Calculated properties

PBEsol on rescaled r2SCAN geometries run on Al2Pt (Fm-3m), free-standing (100) slab, 1.67 nm thick,, 11-layer slab, Al-terminated on both sides finished: DOS at EF = 0.349 states/(eV atom)
r²SCAN run on AlAs (F-43m), substitutional In on the Al site at the Al-core 30° Shockley partial, Burgers vector 1/6⟨112⟩, line along ⟨110⟩, glide plane (111), core structure: glide set, with its core atoms paired along the line, one defect per 16.1 Å of line finished: shortest interatomic distance to In at the core in charge state 0 = 2.60 Å, Loewdin partial charge of the indium atom at the dislocation core, for overall defect charge 0 = 0.11 e, core-centre distance of the minimum-energy site, charge 0 = 0.6 Å, excess Voronoi volume, in the undecorated dislocation core, of the lowest-energy site for defect charge 0 = 0.9 %
HSE06 ΔSCF on r2SCAN+rVV10 geometries run on α-cristobalite SiO2(101) surface with 4.9 single silanol groups per nm², surface O atom (bonded to H and Si, and to Mg of the adsorbate; level with the adsorbate-free surface's top heavy atom) beside the adsorbed product of the step O-Mg(EtCp)* + O3 → O-Mg(EtCpO3)* (earlier: Mg(EtCp)2 binds at O-H and loses EtCp as EtCpH), coverage 0.61 × 10¹⁴ cm⁻² (remark: its lab check passed, but had no case like this; the product may have lower forms) finished: O 1s core ionization energy (relative to the vacuum level of the surface with no adsorbate, calibrated using one experimental peak) = 539.77 eV, O 1s chemical shift referenced to the substrate's own O 1s line = 1.82 eV
r²SCAN run on interstitial O in amorphous In-Ga-Zn oxide (In:Ga:Zn = 5:1:6), charge -2, as an oxide ion, with O bonded to Ga at 1.88 Å, Ga at 1.98 Å, Zn at 1.99 Å (remark: a learned potential made the glass) finished: highest local vibrational mode frequency of the defect (harmonic, frozen host) = 562 cm^-1, Bader charge of that O = -1.31 e
LAK on r2SCAN geometries run on In-Ga-O in the amorphous phase (In:Ga at. ratio 2:1), O atom (bonded to 3 In and 1 Ga; 2.85 Å from the defect) at interstitial H (charge -1; as H on metal; nearest metals In at 1.8 Å, In at 2.0 Å, Ga at 2.7 Å, In at 3.5 Å and In at 3.6 Å) (remark: such values missed their lab check; a learned potential made the glass; usually not the lowest form at this charge; includes a lasting rearrangement of the glass) finished: C_Q (e²qQ/h) of ¹⁷O = -3.09 MHz
ωB97M-V/SMD//B3LYP-D4 run on the aqueous cleavage of the Si-H bond of Si(SiH3)F2-H (a cluster model of silicon) by water (helped by H3PO4), 3 further explicit waters, etchant at 1 mol/L, associative path (remark: this method missed its lab check) finished: gas-phase electronic contribution to the activation free energy at 25 °C = -3.0 kJ mol⁻¹, continuum solvation component of the Gibbs free energy barrier at 25 °C = 33.8 kJ mol⁻¹, ΔZPE‡ at 25 °C = -9.6 kJ mol⁻¹, thermal correction to ΔH‡ at 25 °C (ZPE not included) = -1.2 kJ mol⁻¹, entropy correction (-TΔS) to the Gibbs activation energy at 25 °C = 51.9 kJ mol⁻¹
r2SCAN+rVV10 run on SiHCl3 on the clean bixbyite In2O3(111) surface, molecular adsorption, coverage 0.56 nm⁻² (remark: at best metastable, as a reacted form is lower in r2SCAN+rVV10) finished: deformation energy of the surface = 0.54 eV, deformation energy of the adsorbate = 1.98 eV, adsorbate-surface interaction energy relative to the deformed fragments = -3.91 eV, non-local van der Waals contribution to the adsorption energy = -0.41 eV, ΔE_ZPE on adsorption = 0.02 eV, harmonic wavenumber of the highest-frequency adsorbate mode = 2243 cm^-1
GGA-PBEsol run on bare Mo(110), band of the rock of CH3 bonded to three Mo (the higher in wavenumber of 2 such; one mode per cell) at the reacting site before the step Me* + H* → CH4 (earlier: CH4 dissociates at a bond to H), 1.1 nm² cell (remark: such values missed their lab check in r2SCAN+rVV10) finished: harmonic wavenumber = 579 cm^-1